PBE run on TiCoGa5 (P4/mmm), neutral Co-on-Ga antisite (12-fold site), 28-atom cell, from the pure elements finished: defect formation energy = -0.93 eV
PET-MAD-S 1.6 (machine-learned potential) run on Li3Ga2 (R-3m), Ga_Li⁰ (next to 8 Ga and 6 Li), 35-atom supercell, Ga-rich conditions finished: defect formation energy = 0.35 eV
SCAN run on ZrTaC2 (R-3m), H_i⁰, 28-site supercell, all Δμ = 0 relative to the elemental phases (remark: doubtful: it includes the strain energy of another functional's geometry) finished: defect formation energy = 1.41 eV
MACE-MPA-0 (machine-learned potential) run on kotulskite (PdTe), V_Pd⁰, 32-atom supercell, Pd-rich conditions finished: defect formation energy = 0.47 eV
LAK run on Cd2AsI (R3m), neutral Cd vacancy (4-fold site), 28-atom cell, from the pure elements (remark: doubtful: it includes the strain energy of another functional's geometry) finished: defect formation energy = 0.68 eV
PBE run on Au, V_Au⁰, 27-site supercell, all Δμ = 0 relative to the elemental phases finished: defect formation energy = 0.42 eV [measured: Au (Fm-3m): vacancy formation energy = 94.5 kJ/mol, or 0.979 eV]
LDA run on Pd6Si2Ge (P3), neutral Si vacancy (site 1 of 2), 27-atom cell, from the pure elements (remark: doubtful: it includes the strain energy of another functional's geometry) finished: defect formation energy = 3.30 eV
PET-MAD-S 1.6+D3(BJ) (machine-learned potential) run on In2SeS (R3m), V_In⁰ (next to 1 In and 3 Se), 28-site supercell, all Δμ = 0 relative to the elemental phases finished: defect formation energy = 2.39 eV
PET-OMat-S (machine-learned potential) run on In4P2AsSb (Amm2), In_Sb⁰, 32-site supercell, all Δμ = 0 relative to the elemental phases finished: defect formation energy = 1.25 eV
PBE run on willemite-II Si3N4, V_N⁰, 28-atom supercell, Si-rich conditions (remark: doubtful: it includes the strain energy of another functional's geometry) finished: defect formation energy = 3.47 eV
r2SCAN run on MoW2N3 (R32), V_W⁰, 24-site supercell, all Δμ = 0 relative to the elemental phases finished: defect formation energy = -2.39 eV
PBE+D3(BJ) run on Ga2NAs (P-4m2), neutral Ga-on-As antisite, 32-atom cell, from the pure elements (remark: doubtful: it includes the strain energy of another functional's geometry) finished: defect formation energy = 1.15 eV
MACE-MPA-0 (machine-learned potential) run on scheelite HfGeO4, V_O⁰, 24-site supercell, all Δμ = 0 relative to the elemental phases finished: defect formation energy = 4.21 eV
PET-MAD-S 1.6 (machine-learned potential) run on Hf2Zr2CN3 (Imm2), neutral N vacancy (site 1 of 3), 32-atom cell, from the pure elements finished: defect formation energy = 3.48 eV
LDA run on InAlAsP (P3m1), P_i⁰, 36-site supercell, all Δμ = 0 relative to the elemental phases (remark: doubtful: it includes the strain energy of another functional's geometry) finished: defect formation energy = 2.50 eV
PBE run on Zn2SSe (P-4m2), Zn_i⁰, 32-site supercell, all Δμ = 0 relative to the elemental phases finished: defect formation energy = 3.09 eV
MACE-MPA-0+D3(BJ) (machine-learned potential) run on W2SSe2Te (P3m1), Te_Se⁰ (site 1 of 2), 24-site supercell, all Δμ = 0 relative to the elemental phases finished: defect formation energy = 0.73 eV
MACE-MPA-0 (machine-learned potential) run on FeMn (Pm-3m), V_Fe⁰, 32-atom supercell, Fe-rich conditions finished: defect formation energy = 1.51 eV
PBE run on HfTa4C5 (C2/m), V_C⁰ (next to 6 Ta), 30-site supercell, all Δμ = 0 relative to the elemental phases (remark: doubtful: it includes the strain energy of another functional's geometry) finished: defect formation energy = 0.47 eV
PBE run on MgCd3Zn4O8 (P3m1), V_O⁰ (site 5 of 8), 48-site supercell, all Δμ = 0 relative to the elemental phases finished: defect formation energy = 3.25 eV
PET-OMat-S (machine-learned potential) run on Li5ScN2Te (P4/mmm), V_Li⁰ (10-fold site), 36-site supercell, all Δμ = 0 relative to the elemental phases finished: defect formation energy = 2.36 eV
PBE+rVV10L run on TaMoSSe3 (P3m1), V_Ta⁰, 24-site supercell, all Δμ = 0 relative to the elemental phases (remark: doubtful: it includes the strain energy of another functional's geometry) finished: defect formation energy = 3.56 eV
PBE run on In2Al5P7 (Cm), V_In⁰ (site 1 of 2), 42-site supercell, all Δμ = 0 relative to the elemental phases finished: defect formation energy = 3.59 eV
MEAM (force field) run on fcc Ti, Ti_i⁰, 27-site supercell, all Δμ = 0 relative to the elemental phases finished: defect formation energy = 6.43 eV
vdW-DF2 run on PtPdTe2Se2 (P3m1), neutral Pd interstitial, 36-atom cell, from the pure elements (remark: doubtful: it includes the strain energy of another functional's geometry) finished: defect formation energy = 2.27 eV
MACE-MPA-0 (machine-learned potential) run on Ti2CN (R-3m), V_N⁰, 28-site supercell, all Δμ = 0 relative to the elemental phases finished: defect formation energy = 2.75 eV
MACE-MPA-0+D3(BJ) (machine-learned potential) run on Cd3MgS2Se2 (Cmm2), neutral Cd interstitial, 32-atom cell, from the pure elements finished: defect formation energy = 2.11 eV
PBEsol run on Pb2SeTe (P1), neutral Te-on-Pb antisite (site 5 of 6), 24-atom cell, from the pure elements finished: defect formation energy = 1.74 eV
r2SCAN run on ZrTa2C3 (Pmmm), neutral C vacancy (site 1 of 4), 24-atom cell, from the pure elements (remark: doubtful: it includes the strain energy of another functional's geometry) finished: defect formation energy = 0.95 eV
PET-OMat-S (machine-learned potential) run on GeSi3 (R-3m), Si_Ge⁰, 32-atom supercell, Si-rich conditions finished: defect formation energy = 2.44 eV
MACE-MPA-0 (machine-learned potential) run on filled skutterudite LaFe4P12, La_Fe⁰, 34-site supercell, all Δμ = 0 relative to the elemental phases finished: defect formation energy = 3.30 eV
PBE run on ScIn3O6 (R3), neutral In vacancy (site 3 of 3), 30-atom cell, from the pure elements finished: defect formation energy = 8.00 eV